First-principles data

Li₄P₂O₈·4H₂O [No. 14]; r2SCAN; position of the strongest infrared absorption band 3581 cm-1; intensity of the strongest infrared line 2028 km/mol; summed IR intensity ΣI_IR 15154 km/mol; maximum polar LO phonon wavenumber 3710 cm-1
SbO(SO₄) [No. 2]; r2SCAN; position of the strongest infrared absorption band 1146 cm-1; intensity of the strongest infrared line 1631 km/mol; summed IR intensity ΣI_IR 7292 km/mol; maximum polar LO phonon wavenumber 1262 cm-1
Ca₂MgTeO₆ [No. 12]; r2SCAN; position of the strongest infrared absorption band 682 cm-1; intensity of the strongest infrared line 747 km/mol; summed IR intensity ΣI_IR 6577 km/mol; maximum polar LO phonon wavenumber 794 cm-1
Ba₄BiPO [No. 107]; r2SCAN+rVV10 and r2SCAN; position of the strongest infrared absorption band 242 cm-1; intensity of the strongest infrared line 1106 km/mol; summed IR intensity ΣI_IR 3926 km/mol; maximum polar LO phonon wavenumber 317 cm-1
YSc₃O₆ [No. 11]; r2SCAN; position of the strongest infrared absorption band 294 cm-1; intensity of the strongest infrared line 2357 km/mol; summed IR intensity ΣI_IR 10490 km/mol; maximum polar LO phonon wavenumber 718 cm-1
TlCu₂TaS₄ [No. 40]; r2SCAN; position of the strongest infrared absorption band 416 cm-1; intensity of the strongest infrared line 228 km/mol; summed IR intensity ΣI_IR 996 km/mol; maximum polar LO phonon wavenumber 436 cm-1
rutile-type PdF₂; r2SCAN and HSE06; position of the strongest infrared absorption band 402 cm-1; intensity of the strongest infrared line 398 km/mol; summed IR intensity ΣI_IR 702 km/mol; maximum polar LO phonon wavenumber 486 cm-1
In₂Ti₂O₇ [No. 12]; r2SCAN; position of the strongest infrared absorption band 629 cm-1; intensity of the strongest infrared line 2860 km/mol; summed IR intensity ΣI_IR 13421 km/mol; maximum polar LO phonon wavenumber 979 cm-1